- InGa3Al4As8 in C2, at 4.5 GPa: r2SCAN hole effective mass m_h* harmonically averaged over directions 0.218 m_e
- Au3Ni5 in #119: HSE06 (remark: doubtful) formation energy per atom -0.05 eV/atom
- γ-Cu3Sn in #225, under an applied pressure of 12 GPa: AM05 average DOS within approximately ±0.2 eV of the Fermi level 0.195 states/eV per atom, avg. Fermi velocity v_F 12.96 10⁵ m/s
- NaBaLaBr6 in P3, +0.5% biaxial strain in the (0001) plane: r2SCAN (remark: doubtful) hole effective mass m_h* harmonically averaged over directions 0.927 m_e
- Pb3Cd2Se5 in R-3m, +1% uniaxial strain along [11-20]: SevenNet-0 (machine-learned potential) V/N 27.4 Å³/atom
- BaCaPt in #129: PET-MAD-S 1.6 (machine-learned potential) formation energy per atom -0.75 eV/atom
- Ti4CoCu8Al3 in #123, under an applied pressure of 12 GPa: r2SCAN+rVV10 net magnetic moment μ 0.31 Bohr magnetons per atom
- Rb3N in #221: PBEsol average DOS within approximately ±0.2 eV of the Fermi level 1.410 states/eV per atom, avg. Fermi velocity v_F 1.757 10⁵ m/s, modulus of rigidity (Hill average) 2.73 GPa, Young's modulus (Voigt–Reuss–Hill average) 7.44 GPa, elastic constant C11 11.91 GPa, elastic constant C12 7.78 GPa